| compound | system | theory | remark | result |
|---|---|---|---|---|
| an adlayer of MoCp on Mo/Si-terminated tetragonal MoSi2(110) | 1.25 nm² cell | rev-vdW-DF2 | not checked against measurements | ΔE<sub>f</sub> per adsorbate at 0.8 nm^-2 vs. Mo(s), CH<sub>4</sub>(g), H<sub>2</sub>(g), mean 5.00 eV; ΔE<sub>f</sub> per adsorbate at 2.4 nm^-2 vs. Mo(s), CH<sub>4</sub>(g), H<sub>2</sub>(g), mean 4.66 eV; ΔE<sub>f</sub> per adsorbate at 4.8 nm^-2 vs. Mo(s), CH<sub>4</sub>(g), H<sub>2</sub>(g), mean 5.70 eV; ΔE<sub>f</sub> per adsorbate at 5.6 nm^-2 vs. Mo(s), CH<sub>4</sub>(g), H<sub>2</sub>(g), mean 6.10 eV |
| an adlayer of NH2 on Rh(211) | 1.07 nm² cell | RPBE//rev-vdW-DF2 | the surface itself rearranges | E<sub>f</sub> per adsorbate at 15.0 nm⁻² (average, referenced to NH<sub>3</sub>(g) and H<sub>2</sub>(g)) 0.76 eV |
| atomic Cl adlayer on Ir(111) | slab cell with a surface area of 1.03 nm² | RPBE//rev-vdW-DF2 | - | E<sub>f</sub> per adsorbate at 1.0 nm⁻² (average, referenced to Cl<sub>2</sub>(g)) -1.26 eV; E<sub>f</sub> per adsorbate at 1.9 nm⁻² (average, referenced to Cl<sub>2</sub>(g)) -1.25 eV; E<sub>f</sub> per adsorbate at 3.9 nm⁻² (average, referenced to Cl<sub>2</sub>(g)) -1.21 eV; E<sub>f</sub> per adsorbate at 4.8 nm⁻² (average, referenced to Cl<sub>2</sub>(g)) -1.18 eV; E<sub>f</sub> per adsorbate at 6.8 nm⁻² (average, referenced to Cl<sub>2</sub>(g)) -1.15 eV; E<sub>f</sub> per adsorbate at 7.8 nm⁻² (average, referenced to Cl<sub>2</sub>(g)) -1.13 eV |
| CN* on N/Ti-terminated TiN(100) | slab cell with a surface area of 1.07 nm² | rev-vdW-DF2 | not checked against measurements | adlayer formation energy per adsorbate at 0.9 nm⁻², from CH<sub>4</sub>(g), NH<sub>3</sub>(g) and H<sub>2</sub>(g) 2.32 eV; adlayer formation energy per adsorbate at 1.9 nm⁻², from CH<sub>4</sub>(g), NH<sub>3</sub>(g) and H<sub>2</sub>(g) 2.40 eV; adlayer formation energy per adsorbate at 2.8 nm⁻², from CH<sub>4</sub>(g), NH<sub>3</sub>(g) and H<sub>2</sub>(g) 2.47 eV; adlayer formation energy per adsorbate at 3.7 nm⁻², from CH<sub>4</sub>(g), NH<sub>3</sub>(g) and H<sub>2</sub>(g) 2.55 eV; adlayer formation energy per adsorbate at 4.7 nm⁻², from CH<sub>4</sub>(g), NH<sub>3</sub>(g) and H<sub>2</sub>(g) 2.62 eV; adlayer formation energy per adsorbate at 5.6 nm⁻², from CH<sub>4</sub>(g), NH<sub>3</sub>(g) and H<sub>2</sub>(g) 2.68 eV |
| an adlayer of atomic H on Mo(110) | 1.12 nm² cell | r2SCAN+rVV10//rev-vdW-DF2 | - | E<sub>f</sub> per adsorbate at 0.9 nm⁻² (average, referenced to H<sub>2</sub>(g)) -0.81 eV; E<sub>f</sub> per adsorbate at 2.7 nm⁻² (average, referenced to H<sub>2</sub>(g)) -0.84 eV; E<sub>f</sub> per adsorbate at 5.3 nm⁻² (average, referenced to H<sub>2</sub>(g)) -0.83 eV; E<sub>f</sub> per adsorbate at 8.0 nm⁻² (average, referenced to H<sub>2</sub>(g)) -0.85 eV; E<sub>f</sub> per adsorbate at 10.7 nm⁻² (average, referenced to H<sub>2</sub>(g)) -0.84 eV; E<sub>f</sub> per adsorbate at 14.3 nm⁻² (average, referenced to H<sub>2</sub>(g)) -0.83 eV |
| CH<sub>3</sub>C overlayer on CsCl-structured RuSi(110) with both Ru and Si exposed | slab cell with a surface area of 0.97 nm² | rev-vdW-DF2 | not checked against measurements | E<sub>f</sub> per adsorbate at 1.0 nm⁻² (average, referenced to CH<sub>4</sub>(g) and H<sub>2</sub>(g)) 1.90 eV; E<sub>f</sub> per adsorbate at 2.1 nm⁻² (average, referenced to CH<sub>4</sub>(g) and H<sub>2</sub>(g)) 1.88 eV; E<sub>f</sub> per adsorbate at 3.1 nm⁻² (average, referenced to CH<sub>4</sub>(g) and H<sub>2</sub>(g)) 1.91 eV; E<sub>f</sub> per adsorbate at 6.2 nm⁻² (average, referenced to CH<sub>4</sub>(g) and H<sub>2</sub>(g)) 1.98 eV; E<sub>f</sub> per adsorbate at 7.2 nm⁻² (average, referenced to CH<sub>4</sub>(g) and H<sub>2</sub>(g)) 2.01 eV; E<sub>f</sub> per adsorbate at 8.2 nm⁻² (average, referenced to CH<sub>4</sub>(g) and H<sub>2</sub>(g)) 2.13 eV |
| overlayer of NH<sub>2</sub> species on the NiSi(010) slab terminated by both Ni and Si atoms (bulk axes b < a < c) | slab cell with a surface area of 1.16 nm² | rev-vdW-DF2 | not checked against measurements | E<sub>f</sub> per adsorbate at 0.9 nm⁻² (average, referenced to NH<sub>3</sub>(g) and H<sub>2</sub>(g)) -0.97 eV; E<sub>f</sub> per adsorbate at 3.5 nm⁻² (average, referenced to NH<sub>3</sub>(g) and H<sub>2</sub>(g)) -0.95 eV; E<sub>f</sub> per adsorbate at 5.2 nm⁻² (average, referenced to NH<sub>3</sub>(g) and H<sub>2</sub>(g)) -0.90 eV; E<sub>f</sub> per adsorbate at 6.9 nm⁻² (average, referenced to NH<sub>3</sub>(g) and H<sub>2</sub>(g)) -0.83 eV; E<sub>f</sub> per adsorbate at 7.8 nm⁻² (average, referenced to NH<sub>3</sub>(g) and H<sub>2</sub>(g)) -0.72 eV |
| an adlayer of atomic O on Co(0001) | 0.85 nm² cell | r2SCAN+rVV10//rev-vdW-DF2 | not checked against measurements; its magnetic state may differ from rev-vdW-DF2's | E<sub>f</sub> per adsorbate at 16.5 nm⁻² (average, referenced to O<sub>2</sub>(g)) -1.93 eV |
| CH<sub>3</sub>O adlayer on Al-terminated Al<sub>3</sub>Ti(110) | slab cell with a surface area of 1.4 nm² | optB88-vdW//rev-vdW-DF2 | not checked against measurements; the surface itself rearranges; at best metastable in rev-vdW-DF2; may be far too high, as forms that rebuild the surface were set aside | adlayer formation energy per adsorbate at 13.6 nm⁻², from CH<sub>4</sub>(g), H<sub>2</sub>O(g) and H<sub>2</sub>(g) 0.23 eV |
| an adlayer of NH2 on Al-terminated γ-TiAl(110) | 1.37 nm² cell | RPBE//rev-vdW-DF2 | not checked against measurements | E<sub>f</sub> per adsorbate at 0.7 nm⁻² (average, referenced to NH<sub>3</sub>(g) and H<sub>2</sub>(g)) -0.60 eV; E<sub>f</sub> per adsorbate at 2.9 nm⁻² (average, referenced to NH<sub>3</sub>(g) and H<sub>2</sub>(g)) -0.44 eV; E<sub>f</sub> per adsorbate at 4.4 nm⁻² (average, referenced to NH<sub>3</sub>(g) and H<sub>2</sub>(g)) -0.38 eV; E<sub>f</sub> per adsorbate at 10.2 nm⁻² (average, referenced to NH<sub>3</sub>(g) and H<sub>2</sub>(g)) -0.20 eV |
| atomic I adlayer on Si-terminated NbSi<sub>2</sub>(10-12) | slab cell with a surface area of 1.53 nm² | rev-vdW-DF2 | not checked against measurements | E<sub>f</sub> per adsorbate at 0.7 nm⁻² (average, referenced to I2(g)) -1.70 eV; E<sub>f</sub> per adsorbate at 2.6 nm⁻² (average, referenced to I2(g)) -1.72 eV; E<sub>f</sub> per adsorbate at 3.9 nm⁻² (average, referenced to I2(g)) -1.65 eV; E<sub>f</sub> per adsorbate at 5.2 nm⁻² (average, referenced to I2(g)) -1.63 eV |
| an adlayer of CH3C on Co/Si-terminated CoSi(100) | 1.17 nm² cell | rev-vdW-DF2 | not checked against measurements | E<sub>f</sub> per adsorbate at 0.9 nm⁻² (average, referenced to CH<sub>4</sub>(g) and H<sub>2</sub>(g)) 1.81 eV; E<sub>f</sub> per adsorbate at 2.6 nm⁻² (average, referenced to CH<sub>4</sub>(g) and H<sub>2</sub>(g)) 1.76 eV; E<sub>f</sub> per adsorbate at 4.3 nm⁻² (average, referenced to CH<sub>4</sub>(g) and H<sub>2</sub>(g)) 1.88 eV; E<sub>f</sub> per adsorbate at 5.1 nm⁻² (average, referenced to CH<sub>4</sub>(g) and H<sub>2</sub>(g)) 1.90 eV; E<sub>f</sub> per adsorbate at 6.0 nm⁻² (average, referenced to CH<sub>4</sub>(g) and H<sub>2</sub>(g)) 2.09 eV; E<sub>f</sub> per adsorbate at 6.8 nm⁻² (average, referenced to CH<sub>4</sub>(g) and H<sub>2</sub>(g)) 2.20 eV |